{"compound": "AgInI4", "space_group": "P2/m", "system": "free-standing 2D crystal, 2-layer stack", "method": "PBE+D3", "conduction band minimum below the vacuum level [eV]": 5.02}
{"compound": "InAl3AsBi3(010) surface", "space_group": "Cm", "system": "6.6 Å slab", "method": "r2SCAN+rVV10", "remark": "doubtful: it includes the strain energy of another functional's geometry", "surface energy per unit area [J m-2]": 0.56}
{"compound": "K2BiNbO6", "space_group": "Fm-3m", "system": "F at the O position, sublattice concentration 1/18", "method": "PBE", "remark": "doubtful", "theoretical largest energy gap near the Fermi level [eV]": 1.292, "theoretical electronic gap between occupied and empty levels [eV]": 0.000}
{"compound": "ordered Zr0.5Ti0.5N", "space_group": "R-3m", "system": "W at the Zr position, 12.5% W-doped", "method": "PBEsol", "cell length a [Å]": 3.088, "c [Å]": 30.33, "avg. dopant–NN distance (6 neighbors) [Å]": 2.212, "relative variation of the volume per atom [%]": -1.224}
{"compound": "YSc2InGa2N6", "space_group": "Cm", "method": "PET-OMat-S (machine-learned potential)", "Debye temperature (elastic) [K]": 515.8}
{"compound": "TaTiC2", "space_group": "P4/mmm", "system": "(110) surface, 11.0 Å film", "method": "PBEsol", "density of states within about 0.2 eV of the Fermi energy [states/eV per atom]": 0.314}
{"compound": "β-GaAlO3(001) surface", "system": "5.6 Å slab", "method": "PBEsol", "ionization potential (IP) [eV]": 6.70}
{"compound": "ZrTi2N3", "space_group": "Immm", "method": "PBE", "density of states within about 0.4 eV of the Fermi energy [states/eV per atom]": 0.427, "isotropically averaged Drude plasma energy [eV]": 6.779, "⟨ρλ⟩ (orientational average) [10⁻¹⁶ Ω m²]": 7.353, "mixing energy relative to ZrN and TiN in the Fm-3m structure [meV atom⁻¹]": 51.24}